DFT results

Ir grown on Ir(111) by thermal ALD from consecutive (EtCp)Ir(CO)2, HI and H2 pulses, doses: 10 Pa for 2 s then 100 Pa for 10 s then 100 Pa for 10 s, with 5 s purges | a mean-field microkinetic model on r²SCAN+rVV10//rev-vdW-DF2 (worse than guessing on published processes) (remark: this model missed its lab check; the precursor already loosens a ligand as it lands; the model has no sink for the precursor's carbon, so any that stays limits growth) | ALD window lower temperature limit, 50–400 °C scan: 325 °C
thermal atomic layer deposition of Rh on Rh(111) using RhCl3, HI and H2, pulsed in that order, doses: 10 Pa for 2 s then 100 Pa for 10 s then 100 Pa for 10 s, with 5 s purges | a mean-field microkinetic model on optB88-vdW//rev-vdW-DF2 (worse than guessing on published processes) (remark: this model missed its lab check) | ALD window lower temperature limit, 50–400 °C scan: 100 °C | upper temperature limit of the ALD window (scanned from 50 to 400 °C): 275 °C
Ru(butadiene)(ethylbenzene)/H2O thermal ALD process for Ru on Ru(0001), doses: 10 Pa for 2 s then 100 Pa for 10 s, with 5 s purges, PhEt: ethylbenzene | a mean-field microkinetic model on rev-vdW-DF2 (worse than guessing on published processes) (remark: this model missed its lab check; the precursor already loosens a ligand as it lands; the model has no sink for the precursor's carbon, so any that stays limits growth; rests on which adsorbates are assumed to crowd each other; the precursor may go on decomposing, so the real window may end far lower; the film may be impure; near this end, may be a numerical spike; near this end, the cycles swing, perhaps falsely, and their mean is taken) | ALD window lower temperature limit, 50–400 °C scan: 300 °C